Simulation summary

SiMe4 adsorbed on a free monolayer of MoS2, coverage 0.72 per nm², intact by HSE06-D3//r2SCAN+rVV10 (remark: not checked against measurements) → adsorption energy (negative if bound) -0.53 eV
CH3CH(CH3)CH(CH3)CH3 on the Ru/Si-terminated CsCl-type RuSi(110) surface by optB88-vdW//rev-vdW-DF2 (remark: the same calculation in rev-vdW-DF2 missed its lab check) → adsorption energy (negative if bound) -0.70 eV, formation energy (against CH4(g) and H2(g)) 2.47 eV
EtOH adsorbed on Mo(110), with half a layer of O in threefold hollows (2×1), molecular adsorption, coverage 0.89 nm⁻² by vdW-DF2 (remark: not checked against measurements) → adsorption energy (negative if bound) -0.77 eV
HNMe2 adsorbed on Si0.5Ge0.5(100), with OH on each dimer's Si and H on its Ge, on alternate sides of the row, molecular adsorption, coverage 0.82 nm⁻² by HSE06-D3//r2SCAN+rVV10 (remark: not checked against measurements; one random arrangement of the alloy) → adsorption energy (negative if bound) -0.82 eV